Calculated properties

formula & space group & theory & calculated band gap [eV] \\
\hline
CaAg2In & #225 & DFT (r2SCAN) & 0.00 \\
Cu2HgGeSe2S2 & #5 & DFT (r2SCAN) & 0.06 \\
LaPdSn & #62 & DFT-PBEsol & 0.00 \\
Ga4Al2O9 & #12 & hybrid DFT (HSE06) & 4.79 \\